We ran DFT (PBEsol) on RuCo5Cu2 [Immm] and found that its formation energy from the elements is 0.19 eV/atom.